Calculated properties

Ru in P63/mmc, hexagonal, constant hydrostatic P = −2 GPa, (0001)[1-100] shear, other σij relaxed, stress and strain referenced to the state under P alone by DFT-r2SCAN -> length of the most stretched Ru–Ru bond at 0% shear strain 2.646 angstrom, length of the most stretched Ru–Ru bond at 1.4% shear strain 2.664 angstrom, length of the most stretched Ru–Ru bond at 3.5% shear strain 2.695 angstrom, length of the most stretched Ru–Ru bond at 7% shear strain 2.754 angstrom, length of the most stretched Ru–Ru bond at 10.5% shear strain 2.833 angstrom, length of the most stretched Ru–Ru bond at 12.2% shear strain 2.884 angstrom
RuAl in Pm-3m, in tension along [100], other stresses relaxed by DFT-r2SCAN -> bond length d of the most stretched Ru–Ru pair at a tensile strain of 12.5% 3.354 angstrom, bond length d of the most stretched Ru–Ru pair at a tensile strain of 15% 3.428 angstrom, bond length d of the most stretched Ru–Ru pair at a tensile strain of 16.4% 3.470 angstrom, bond length d of the most stretched Ru–Ru pair at a tensile strain of 17.5% 3.503 angstrom, bond length d of the most stretched Ru–Ru pair at a tensile strain of 18.1% 3.521 angstrom, bond length d of the most stretched Ru–Ru pair at a tensile strain of 18.8% 3.540 angstrom